Calculated properties

At the r²SCAN+U level, CuVO2 (space group C2/m) shows a calculated band gap of 0.68 eV.
According to r²SCAN+rVV10, Y3SbTe2 (space group No. 164) has a calculated band gap of 0.00 eV.
At the hybrid DFT (HSE06) level, LiBeN (space group No. 160) shows a calculated band gap of 3.91 eV.
According to hybrid DFT (HSE06), Zn9Ga4Te11 (space group No. 25) has a calculated band gap of 0.91 eV.